Simulation summary

We ran r²SCAN on Co2NiAl3 [P-3m1] and found that its atomic volume is 12 Å³ per atom. We ran r²SCAN on TaMo4Ga [Cmmm] and found that its atomic volume is 16 Å³ per atom. When the (102) surface of NaCaSbO4 [P2_1/c] is calculated with r²SCAN, the E_surf is 0.9 J m-2. When Ca23HgSn4O32 [Cmmm] is calculated with r²SCAN, the clamped-ion permittivity ε∞ computed with the r2SCAN functional is 3.45.